Simulation summary

Zn9Au2Ca3 (C2/m, monoclinic), neutral antisite Au on the Ca sublattice (next to 2 Au and 14 Zn), cell size N_atoms = 28 by PBEsol → mean density of states in a window of roughly ±0.4 eV centred on E_F 0.374 states/eV per atom
Ca2Pd3AgAs4 (P-4m2), neutral As-on-Ag antisite, 40-atom cell by mTASK → mean density of states in a window of roughly ±0.4 eV centred on E_F 0.314 states/eV per atom